Compound & Theory & Remark & Result \\
\hline
a single Ru adatom at a B step (with a triangular microfacet), with Al in every third site of its edge, of Ru(0001) & transition-state theory on RPBE with PBEsol's prefactor & the same calculation in r2SCAN+rVV10 missed its lab check on barriers; functionals disagree on its spin; the added element's arrangement is assumed & terrace diffusion hop rate per path at 25 °C 0.21 s⁻¹; terrace diffusion hop rate per path at 100 °C 96 s⁻¹; terrace diffusion hop rate per path at 250 °C 100000 s⁻¹; terrace diffusion hop rate per path at 400 °C 4.8e+06 s⁻¹ \\
Rh/Rh(111), single adatom at an A-type step & transition-state theory on RPBE with PBEsol's prefactor & the same calculation in r2SCAN+rVV10 missed its lab check on barriers & terrace diffusion hop rate per path at 25 °C 6.7e+09 s⁻¹; terrace diffusion hop rate per path at 100 °C 2.2e+10 s⁻¹; terrace diffusion hop rate per path at 250 °C 8.3e+10 s⁻¹ \\
a single Cu adatom at an A step (with a square microfacet), with Sn in every second site of its edge, of Cu(111) & transition-state theory on PBEsol with r2SCAN+rVV10's prefactor & the same calculation in r2SCAN+rVV10 missed its lab check on barriers; the adatom is metastable, as it's lower once it enters or rearranges the surface; the added element's arrangement is assumed; only a scale, as the barrier is under 3 kT & terrace diffusion hop rate per path at 25 °C 1.5e+11 s⁻¹; terrace diffusion hop rate per path at 100 °C 2.5e+11 s⁻¹; terrace diffusion hop rate per path at 250 °C 4.5e+11 s⁻¹; terrace diffusion hop rate per path at 400 °C 6.3e+11 s⁻¹ \\
lone Cu adatom at a square-microfaceted A step on Ir(111) & transition-state theory on PBEsol with r2SCAN+rVV10's prefactor & the same calculation in r2SCAN+rVV10 missed its lab check on barriers; only a scale, as the barrier is under 3 kT & terrace diffusion hop rate per path at 400 °C 1.3e+11 s⁻¹ \\